First-principles data

Crystal, Space group, Method, Formation energy [eV per atom]
Cu6AuSi2, "C2/m, #12", r2SCAN meta-GGA, 0.00